Computed values

r²SCAN+rVV10 predicts that a (3 1 0)-oriented surface of carbon tetrafluoride (CF4) (space group I-43m) has a surface energy σ of 0.1 J/m^2.
LDA gives RbAuZn (space group P-3m1) a density of 6.61 g/cm^3, an energy relative to competing phases of 82 meV per atom and a density of states at the Fermi energy of 0.27 per eV per atom.
r2SCAN gives Pd4Cu3H3 (space group I4mm) (spin-orbit: if heavy) a logarithmic average phonon frequency ω_log of 33.8 meV and an electron–phonon coupling constant times mean square phonon energy (r2SCAN, including any spin–orbit correction) of 871 meV².
r²SCAN+rVV10 predicts that barium diselenide (BaSe2) (space group C222_1) (temperature: 300) has a maximum directional lattice thermal conductivity at 300 K from the Boltzmann transport equation with r2SCAN of 1.65 W/mK, an average LTC at 300 K excluding isotope scattering, from r2SCAN Boltzmann transport calculations of 1.46 W/mK, a four-phonon scattering fraction for heat-carrying modes at 300 K from the Boltzmann transport equation with r2SCAN of 10.3 %, a κ-weighted median phonon MFP (r2SCAN, BTE, 300 K) of 15.0 nm, a lattice thermal conductivity κa at 300 K from r2SCAN BTE calculations of 1.27 W/mK and a κL along b at 300 K (r2SCAN, phonon BTE) of 1.43 W/mK.
r2SCAN predicts that Zn2PN3 (space group Cmc2_1) has a bulk modulus of 195 GPa.
r²SCAN+rVV10 gives Ag3AuSb4Te4 (space group Pc) (temperature: 300) a maximum directional lattice thermal conductivity at 300 K from the Boltzmann transport equation with r2SCAN of 1.59 W/mK, an average LTC at 300 K excluding isotope scattering, from r2SCAN Boltzmann transport calculations of 1.26 W/mK, a four-phonon scattering fraction for heat-carrying modes at 300 K from the Boltzmann transport equation with r2SCAN of 13.3 %, a κ-weighted median phonon MFP (r2SCAN, BTE, 300 K) of 37.9 nm, a lattice thermal conductivity κa at 300 K from r2SCAN BTE calculations of 1.41 W/mK and a κL along b at 300 K (r2SCAN, phonon BTE) of 0.78 W/mK.
r2SCAN predicts that AgGaSi2As4 (space group Pc) has a G of 40 GPa and a Young's modulus (Y) of 102 GPa.
r2SCAN gives Zn2Pt2HfO8 (space group Pnnm) a net magnetic moment μ of 0.0 μ_B/atom.
r²SCAN with independent particles and HSE06's gap, at long wavelengths gives K2Ag2US4 (space group C2/m) an IPA birefringence Δn(0) in the static limit of 0.178 and a static refractive index in the independent-particle approximation of 2.23.
r2SCAN gives HfW24O50 (space group P3) a net magnetic moment μ of 0.0 μ_B/atom.
r²SCAN+rVV10 gives Ga7Te10 (space group R32) (temperature: 300) a c-axis phonon thermal conductivity κph at T = 300 K (Boltzmann transport equation, r²SCAN meta-GGA) of 1.57 W/mK.
r2SCAN predicts that V6CoGa (space group P-4m2) has a mean atomic volume of 13 Å^3/atom.